Relaxed structures from a DFT study of interstitial O near the interface of SiO2 on 4H-SiC(11-20)

They can include metastable forms and reference structures, such as a clean host or a free molecule. Learned potentials proposed many of the starting structures, and made any amorphous part.

A periodic cell (C160H8O115Si212, charge -2), relaxed in HSE06:
495
Lattice="10.6618 10.0772 0 -10.6618 10.0772 0 0.455 0.5969 26.1351" pbc="T T T"
H 1.805 14.886 0.044
C -0.555 17.269 0.525
C 6.426 9.499 0.595
Si -7.853 10.233 0.646
Si 2.794 10.245 0.641
C 2.84 12.143 0.609
C -7.841 12.159 0.611
C -2.627 12.172 0.571
C 8.117 12.18 0.553
C -6.095 7.072 0.688
C 4.526 7.075 0.686
Si -4.308 7.604 0.716
Si 6.331 7.592 0.672
C -9.569 9.522 0.738
C -4.267 9.488 0.666
Si -2.581 10.3 0.744
Si 8.131 10.265 0.71
Si 1.022 2.64 0.794
C 0.932 4.537 0.81
Si 4.54 5.187 0.783
Si -0.736 5.364 0.815
C -0.618 7.237 0.753
C 1.069 9.533 0.772
Si -4.375 12.785 0.837
Si 1.035 12.786 0.768
Si 6.349 12.797 0.814
C 1.068 14.649 0.822
Si 4.602 15.257 0.775
C -4.295 4.589 0.88
Si 1.163 7.689 0.911
C -4.402 14.647 0.906
Si 1.194 17.742 0.854
Si -1.633 2.716 2.149
Si -1.656 12.84 2.148
Si -1.579 17.71 2.117
Si 0.126 0.146 2.216
C 7.274 7.069 2.208
C -6.993 9.61 2.219
C 3.673 9.609 2.209
C 9.034 9.583 2.195
C -1.657 9.657 2.249
Si -5.223 10.213 2.2
Si 5.452 10.211 2.155
Si 0.117 10.272 2.235
Si -6.977 12.739 2.222
Si 3.693 12.738 2.199
C 0.121 2.039 2.278
C 3.653 4.544 2.29
C -1.619 4.611 2.297
Si 1.899 5.163 2.321
C -3.377 7.09 2.263
Si -6.944 7.708 2.264
Si 3.712 7.711 2.268
Si -1.613 7.778 2.254
C -5.23 12.093 2.323
C 0.119 12.14 2.255
C 5.463 12.1 2.284
C 3.695 14.627 2.283
Si -3.376 15.248 2.34
Si 1.907 15.255 2.329
Si -3.391 5.212 2.354
C 1.973 7.034 2.39
C -1.69 14.623 2.379
C 1.983 17.128 2.371
Si 6.397 7.704 3.746
C 6.364 9.594 3.716
Si 8.143 10.224 3.728
C 8.142 12.133 3.721
C -0.739 17.162 3.742
Si 1.007 2.667 3.809
C -4.303 4.553 3.845
C 1.009 4.551 3.845
Si -0.748 5.207 3.827
Si 4.575 5.186 3.808
C -6.048 7.086 3.791
C -0.743 7.107 3.801
C 4.616 7.087 3.783
Si -4.283 7.719 3.787
Si 1.033 7.722 3.836
C -9.639 9.598 3.768
C -4.31 9.595 3.753
C 1.024 9.608 3.775
Si -7.87 10.233 3.761
Si 2.799 10.242 3.753
Si -2.542 10.263 3.779
C -7.882 12.124 3.767
C -2.542 12.127 3.752
C 2.792 12.129 3.755
Si -4.31 12.749 3.815
Si 6.358 12.737 3.794
Si 1.004 12.757 3.785
C 1.019 14.632 3.846
Si -0.774 15.246 3.767
Si 4.585 15.261 3.803
Si 1.027 17.782 3.814
C -4.339 14.635 3.852
C 0.124 2.044 5.338
Si -1.646 2.673 5.291
C -1.643 4.564 5.346
C 3.677 4.563 5.342
C -3.404 7.089 5.33
C 7.26 7.088 5.305
Si -6.965 7.711 5.312
Si -1.636 7.725 5.327
Si 3.707 7.714 5.308
C -6.976 9.601 5.303
C -1.646 9.608 5.316
C 3.692 9.602 5.295
C 9.017 9.604 5.289
Si -10.532 10.23 5.302
Si -5.201 10.234 5.297
Si 0.131 10.243 5.31
Si 5.471 10.227 5.273
C -5.208 12.123 5.345
C 0.125 12.129 5.33
C 5.465 12.121 5.325
Si -6.98 12.751 5.306
Si -1.652 12.768 5.289
Si 3.684 12.75 5.294
C 3.69 14.64 5.337
Si -3.411 15.264 5.339
Si 1.907 15.267 5.345
C 1.923 17.166 5.348
Si -1.629 17.784 5.276
Si -3.415 5.194 5.354
Si 1.912 5.195 5.353
C 1.927 7.091 5.357
C -1.636 14.65 5.365
C -6.074 7.09 6.849
C 4.592 7.09 6.844
Si -4.301 7.718 6.849
Si 6.369 7.713 6.83
C -9.642 9.605 6.849
C -4.31 9.604 6.843
C 6.355 9.602 6.826
Si -7.866 10.234 6.837
Si -2.534 10.244 6.842
Si 2.801 10.236 6.832
Si 8.13 10.232 6.823
C -7.872 12.128 6.846
C -2.537 12.134 6.848
C 2.795 12.129 6.838
C 8.125 12.129 6.838
C -0.743 17.173 6.84
Si 1.016 2.675 6.866
C -4.307 4.562 6.881
C 1.021 4.564 6.884
Si -0.75 5.197 6.867
Si 4.583 5.195 6.859
C -0.742 7.093 6.862
Si 1.033 7.72 6.87
C 1.023 9.608 6.853
Si 6.349 12.75 6.854
Si -4.312 12.755 6.863
Si 1.016 12.756 6.856
C -4.308 14.643 6.882
C 1.026 14.643 6.886
Si -0.751 15.274 6.863
Si 4.58 15.272 6.859
Si 1.029 17.792 6.86
C 0.124 2.056 8.408
Si -1.65 2.678 8.379
C -1.641 4.567 8.398
C 3.691 4.566 8.398
Si -3.414 5.199 8.399
Si 1.918 5.199 8.405
C -3.407 7.093 8.386
C 1.926 7.095 8.402
C 7.256 7.095 8.376
Si -6.965 7.716 8.373
Si -1.633 7.721 8.386
Si 3.702 7.716 8.369
C -6.976 9.604 8.378
C -1.645 9.609 8.383
C 3.688 9.604 8.374
C 9.015 9.609 8.371
Si -5.201 10.238 8.376
Si 0.13 10.243 8.384
Si 5.463 10.235 8.364
C -5.205 12.131 8.404
C 0.126 12.135 8.405
C 5.459 12.129 8.394
Si -6.981 12.754 8.376
Si -1.649 12.762 8.381
Si 3.681 12.753 8.37
C -1.637 14.649 8.406
C 3.693 14.642 8.398
Si -3.41 15.276 8.396
Si 1.918 15.275 8.403
C 1.923 17.172 8.398
Si -1.632 17.796 8.369
Si 0.128 20.316 8.38
Si 1.013 2.682 9.944
C -4.3 4.568 9.937
C 1.03 4.57 9.945
Si -0.743 5.201 9.919
Si 4.588 5.197 9.923
C -6.066 7.09 9.899
C -0.734 7.096 9.92
C 4.597 7.091 9.896
Si -4.293 7.721 9.911
Si 1.036 7.723 9.926
Si 6.372 7.72 9.902
C -9.647 9.615 9.924
C -4.314 9.61 9.917
C 1.016 9.615 9.927
C 6.348 9.609 9.909
Si -7.87 10.236 9.909
Si -2.537 10.242 9.911
Si 2.793 10.236 9.907
Si 8.124 10.239 9.903
C -7.876 12.128 9.905
C -2.542 12.136 9.923
C 2.788 12.128 9.9
C 8.119 12.134 9.92
Si -4.317 12.759 9.936
Si 1.014 12.761 9.941
Si 6.344 12.756 9.93
C -4.299 14.647 9.937
C 1.033 14.648 9.946
Si -0.742 15.28 9.92
Si 4.587 15.274 9.923
C -0.735 17.176 9.912
Si 1.035 17.8 9.922
C -3.377 7.099 11.439
C 7.285 7.1 11.435
Si -6.953 7.708 11.421
Si 3.709 7.708 11.418
C -6.981 9.598 11.446
C -1.652 9.617 11.447
C 3.68 9.598 11.446
C 9.009 9.618 11.441
Si -5.217 10.248 11.446
Si 5.443 10.245 11.439
Si -6.993 12.753 11.428
Si 3.669 12.752 11.424
Si -1.607 17.808 11.445
C 0.11 2.075 11.505
Si -1.66 2.685 11.452
C -1.626 4.573 11.452
C 3.698 4.558 11.458
Si -3.403 5.202 11.46
Si 1.933 5.206 11.471
C 1.934 7.099 11.457
Si -1.607 7.731 11.45
Si 0.122 10.254 11.461
C -5.218 12.14 11.48
C 5.444 12.137 11.472
C 0.111 12.153 11.502
Si -1.659 12.765 11.452
C 3.699 14.634 11.459
C -1.624 14.653 11.454
Si -3.401 15.28 11.458
Si 1.934 15.283 11.471
C 1.934 17.177 11.454
Si 0.122 20.331 11.459
C -6.006 7.032 12.892
C 4.653 7.033 12.889
Si -4.273 7.737 12.944
Si 6.387 7.737 12.94
C -7.927 12.111 12.907
C 2.734 12.108 12.901
Si 1.017 2.722 13.048
C -4.281 4.566 13.014
C 1.083 4.62 13.043
Si -0.71 5.228 12.96
Si 4.6 5.157 12.994
C -0.703 7.11 12.993
Si 1.077 7.741 13.003
C -4.353 9.628 12.978
C 1.001 9.616 12.995
C 6.305 9.626 12.971
Si -7.892 10.231 12.972
Si -2.576 10.225 12.973
Si 2.765 10.229 12.975
Si 8.083 10.223 12.969
C -2.579 12.122 12.982
C 8.083 12.12 12.985
Si -4.332 12.764 13.03
Si 1.018 12.8 13.044
Si 6.329 12.759 13.022
C -4.281 14.647 13.012
C 1.086 14.698 13.044
Si 4.6 15.231 12.997
Si -0.706 15.308 12.959
C -0.702 17.19 12.992
Si 1.08 17.82 12.999
C 1.003 19.696 12.992
Si -1.684 2.731 14.427
Si -6.792 7.686 14.387
Si 3.857 7.684 14.381
C 8.988 9.557 14.448
Si -7.091 12.675 14.425
Si 3.57 12.671 14.419
Si -1.681 12.811 14.418
C -1.625 4.611 14.468
Si -3.377 5.3 14.489
C -3.396 7.16 14.49
C 2.076 7.21 14.529
C 7.263 7.163 14.491
Si -1.637 7.7 14.512
C -6.938 9.53 14.464
C 3.712 9.524 14.472
C -1.671 9.556 14.453
Si 0.036 10.22 14.488
Si 10.695 10.222 14.482
C 5.357 12.116 14.545
C -1.621 14.691 14.464
Si -3.371 15.381 14.482
C 2.086 17.291 14.522
Si -1.639 17.778 14.512
C 0.06 2.041 14.57
C 3.727 4.5 14.576
Si 1.995 5.329 14.586
Si -5.21 10.226 14.563
Si 5.443 10.22 14.554
C -5.304 12.125 14.561
C 0.062 12.118 14.563
C 3.728 14.572 14.578
Si 1.998 15.408 14.589
H -2.16 9.934 15.358
H 8.498 9.936 15.352
H -7.784 12.17 15.626
H 2.885 12.159 15.621
O -5.893 7.281 15.726
O 4.756 7.27 15.714
O -4.234 5.009 15.849
O 0.965 5.063 15.814
O -0.957 6.923 15.835
O -7.6 9.503 15.766
O -4.455 9.473 15.815
O 0.566 9.478 15.84
O 3.062 9.482 15.782
O 6.197 9.472 15.809
O 5.488 12.761 15.839
O -4.222 15.086 15.842
O 0.965 15.152 15.816
O -0.964 17.001 15.838
O 0.563 19.557 15.832
Si -0.642 5.316 15.897
O -2.198 12.417 15.937
O 0.345 12.525 15.943
O -5.193 12.777 15.858
Si -0.643 15.394 15.899
Si 1.792 18.511 15.932
O 0.346 2.439 15.954
Si -4.354 7.83 15.961
Si 6.287 7.828 15.958
Si 1.784 8.419 15.956
O 8.469 12.415 15.953
Si 4.992 14.343 15.976
Si -5.669 14.369 15.974
Si -0.956 2.809 16.919
Si -0.962 12.882 16.907
O -1.05 4.426 17.199
O -1.054 14.497 17.195
O 1.683 17.763 17.342
O 4.366 4.656 17.398
O -3.682 7.502 17.404
O 6.895 7.508 17.426
O 1.641 7.657 17.362
O 4.345 14.635 17.404
O -0.926 2.074 18.318
O -0.943 12.115 18.285
Si -3.485 8.137 18.899
Si 7.101 8.158 18.911
O 8.511 8.959 18.94
Si 1.674 18.119 18.915
Si 4.486 4.405 18.98
Si 1.668 7.911 18.96
O -2.09 8.959 18.979
Si 4.495 14.502 19
O -4.815 9.023 19.095
O 5.792 9.073 19.148
O 3.202 8.294 19.234
O -7.473 8.479 19.209
O 0.502 19.191 19.203
O 0.547 9.011 19.328
O -6.923 13.124 19.32
O -4.634 14.407 19.404
O 6.054 14.485 19.387
O 3.826 13.146 19.487
O 3.861 10.656 19.723
O 3.773 15.756 19.693
O 3.741 5.557 19.806
O -6.558 10.724 19.752
Si -1.322 12.285 19.849
Si -1.357 2.184 19.871
O 1.371 6.596 19.864
Si -6.203 9.184 19.883
Si 4.371 9.164 19.904
O 1.393 16.846 19.854
Si -0.919 19.384 19.949
Si -0.883 9.319 20.02
O -2.877 12.632 20.023
O 7.763 12.653 20.016
O -3.412 7.1 20.124
O 7.179 7.112 20.126
O 1.692 1.894 20.317
Si -7.355 11.961 20.319
Si 3.267 11.961 20.407
O 1.667 12.07 20.426
O -1.015 10.848 20.476
O 9.565 10.811 20.475
O -0.478 13.442 20.559
Si -3.794 13.79 20.643
Si 6.853 13.825 20.628
O -0.472 3.252 20.688
Si 2.502 15.998 20.676
Si 2.457 5.785 20.764
O 1.818 14.626 21.04
Si 0.998 2.996 21.291
O 1.792 4.409 21.271
O -2.924 4.893 21.322
Si 0.966 13.284 21.27
O -2.967 14.982 21.32
O -0.948 18.531 21.304
O -0.977 8.525 21.41
O -6.032 8.7 21.404
O 4.535 8.7 21.438
Si -3.457 6.386 21.576
Si -3.491 16.475 21.582
O 5.85 13.291 21.74
O -4.758 13.21 21.771
O -7.016 12.091 21.886
O 3.008 6.625 22.035
O 3.702 11.963 21.955
O 3.058 16.772 21.984
O -4.975 6.417 22.137
O 5.655 6.433 22.159
Si -6.216 7.425 22.384
Si 4.388 7.409 22.401
O -2.511 7.021 22.715
Si -5.668 12.312 22.732
Si 5.059 12.303 22.733
O -2.517 17.127 22.686
O 0.984 2.382 22.79
Si -1.704 8.412 22.843
O 0.956 13.002 22.809
Si -1.639 18.478 22.761
O 5.937 10.981 22.961
O 8.018 9.607 23.105
O -4.947 10.919 23.066
O -2.777 9.568 23.165
O -6.199 7.932 23.911
O 4.377 7.902 23.93
Si 7.211 10.738 23.926
O -0.456 18.489 23.862
O -0.55 8.349 23.978
Si -3.625 10.679 23.982
O -2.863 12.08 24.024
O 8.07 12.118 23.957
O -0.915 13.736 23.971
O -0.637 3.79 24.083
O -6.072 13.064 24.085
Si 0.85 3.173 24.19
O 4.776 12.963 24.153
Si 0.753 13.905 24.207
O 2.467 14.072 24.309
O 2.232 4.03 24.362
O -3.069 4.566 24.488
O -3.259 14.615 24.527
O 0.595 15.587 24.532
Si -2.024 3.305 24.79
Si -2.184 13.341 24.787
Si 3.745 13.712 25.149
Si 3.642 3.69 25.166
Si -0.292 19.143 25.328
Si -6.651 8.364 25.393
Si 3.946 8.353 25.41
Si -0.377 9.027 25.432
O -4.26 10.333 25.448
O 6.496 10.439 25.375
O -3.205 7.401 25.516
O 7.38 7.367 25.474
O -6.783 9.998 25.509
O 3.869 9.987 25.513
O 9.174 10.151 25.494
O 1.019 20.122 25.509
O 4.268 5.127 25.593
Si -2.886 5.784 25.566
O 0.924 10.03 25.577
O -1.563 10.115 25.556
O 0.678 12.941 25.589
O 4.451 15.134 25.587
Si -2.997 15.818 25.595
O 0.754 2.489 25.655
O -1.275 5.644 25.719
O 2.446 7.767 25.718
O 2.526 17.841 25.689
H -4.726 12.91 25.843
H 6.06 12.944 25.783
O -1.454 15.619 25.904
Si 0.096 16.054 26.022
H 1.923 5.534 26.082
